## a-InGaZnO4 at a low density of 5.24 g/cm³, Zn atom (bonded to 3 O and 1 H; to 4 O without the defect; 1.80 Å from the defect) at interstitial H (charge -1; as H on metal; nearest metals Zn at 1.6 Å, Zn at 1.8 Å, Zn at 3.3 Å, Ga at 3.4 Å and Ga at 3.7 Å)
LAK on r2SCAN geometries results
remark: such values missed their lab check; a learned potential made the glass; usually not the lowest form at this charge
quadrupole coupling C_Q of ⁶⁷Zn: -23.6 MHz